At the r²SCAN+rVV10, with independent particles level, Mg2Zn3Sn2 (R3m) shows an optical constant k of the film at 248 nm of 2.64 and a n_film(248 nm) of 0.35.
At the r²SCAN, with independent particles level, PbTaSe2 (P-6m2) shows an optical constant k of the film at 248 nm of 2.58 and a n_film(248 nm) of 2.39.
According to r²SCAN with the gap of HSE06, with independent particles, perovskite GdScO3 has an optical constant k of the film at 248 nm of 0.00 and a n_film(248 nm) of 2.27.
At the r²SCAN, with independent particles level, α-Ta2C (P-3m1) shows an optical constant k of the film at 248 nm of 2.31 and a n_film(248 nm) of 2.61.
According to r²SCAN, with independent particles, AlZr4Se8 (F-43m) has an optical constant k of the film at 248 nm of 1.61 and a n_film(248 nm) of 3.13.
At the r²SCAN, with independent particles level, MgMnSi (P4/nmm) shows an optical constant k of the film at 248 nm of 2.49 and a n_film(248 nm) of 2.22.
According to r²SCAN with the gap of HSE06, with independent particles, HoY3N4 (Pm-3m) has an optical constant k of the film at 248 nm of 0.81 and a n_film(248 nm) of 2.31.
At the r²SCAN, with independent particles level, MgAg4In (C2/m) shows an optical constant k of the film at 248 nm of 1.72 and a n_film(248 nm) of 0.86.